First-principles data

| Formula | Space group | System | Functional | Remark | Calculated E<sub>g</sub> [eV] |
|---|---|---|---|---|---|
| MnFe<sub>2</sub>F<sub>8</sub> | I-42m, #121 | (101) slab, film 4.3 angstroms in thickness | HISS | not the ground state | 4.0 |
| NaBa<sub>2</sub>O<sub>6</sub>I | Fm-3m, #225 | - | DFT-HSE06 | - | 3.5 |
| IrSbS | Pca2<sub>1</sub>, #29 | (010) slab, film 12.0 angstroms in thickness | DFT-PBEsol | - | 0.2 |
| Ba<sub>3</sub>Sr<sub>3</sub>Ta<sub>2</sub>N<sub>6</sub> | Pm, #6 | - | SCAN0 | - | 2.5 |
| K<sub>2</sub>H<sub>2</sub>SSe | P-1, #2 | - | PBE0 | - | 4.8 |
| Y<sub>2</sub>ScRh<sub>3</sub> | - | thin (010)-oriented layer, thickness ≈ 14 Å, indexed as {110} in the underlying cubic cell, Pt substituted for the outermost Rh | DFT-HSE06 | - | 0.0 |
| NdAgSn | P63mc | - | DFT-HSE06 | - | 0.0 |
| Co<sub>3</sub>Pt | I4/mmm, #139 | (100) slab, film 7.2 angstroms in thickness | DFT-r2SCAN | - | 0.0 |
| SrPo | Fm-3m | - | RS-DDH | - | 2.5 |
| ScAuAg | - | thin (110)-oriented layer, approximately 7 Å thick | DFT-HSE06 | - | 0.0 |
| Tl<sub>2</sub>TeCl<sub>4</sub>IBr | I4, #79 | - | DFT-r2SCAN | - | 2.3 |
| BaRu<sub>2</sub>O<sub>6</sub> | P-31m, #162 | - | DFT-PBEsol | - | 0.0 |